monoclinic hafnium(IV) oxide [P2_1/c], interstitial Ru, charge +3, spin 1/2, about Ci symmetry, nucleus: Hf with 7 O at 2.03 to 2.28 Å and 1 Ru at 2.58 Å, 2.58 Å from the atom with the most spin, mean of 2 alike | PBEsol on HSE06 geometries (remark: hardly checked against measurements for such a metal; the isotropic part lacks core polarization) | Hf-177 isotropic HFCC: -3.29 MHz | b(¹⁷⁷Hf) in A∥ = a + 2b: 0.25 MHz